Calculated properties

## clean (111) surface of copper, surface Cu atom (bonded to 9 Cu, and to 2 C of the adsorbate; 0.1 Å above the adsorbate-free surface's top heavy atom; one of 2 alike) beside intact adsorbed CpH, coverage 1.14 per nm²
RPBE ΔSCF on r²SCAN+rVV10 geometries results
remark: its lab check passed, but had no case like this
binding energy of the Cu 2p3/2 photoemission line (zero at the Fermi level, calibrated using one measured line): 932.87 eV
ΔE_B(Cu 2p3/2) relative to the substrate line: 0.06 eV